## second intermediate in the aqueous cleavage of the B-O bond of BF2-OSi(OH)3 (a cluster model of borosilicate glass) by OH⁻ with N(CH3)4⁺, 3 further explicit waters, etchant at 1 mol/L, its parts already together, associative path; at this point: adduct
B3LYP-D4/C-PCM results
interatomic distance r(B-O) for the bond to the departing group: 1.677 Å